Simulation summary

At the r2SCAN molecular dynamics level, the recoil ejection of Si(OH) from the surface of Si0.5Ge0.5(100) with Si-bonded OH and Ge-bonded H on each dimer, placed on alternate sides of the row (kick along the outward normal to the group Si(OH) as a whole, which has 2 Si-Ge and 1 Si-Si bonds to the surface and whose Si lies 2.13 Å below the highest atom, 1.22 nm² cell at 0 K, one trajectory after a recoil of 8.098 eV) shows a force on Si(OH) at 103.3 fs (positive back toward the surface) of 0.50 eV/Å and a force on Si(OH) at 128.52 fs (positive back toward the surface) of 0.39 eV/Å.